First-principles data

Formula & System & Functional & Remark & Bulk energy difference ΔE, parent phase minus monoclinic (P21/c) phase [meV per cation] \\
\hline
a free-standing (011) film of 8 cation layers cut from polar orthorhombic (Pca21) ZrO2 & polar axis c, with 3 HF taken up on each face per 38 Å² cell & r²SCAN+rVV10 & not checked against measurements & 34.8 \\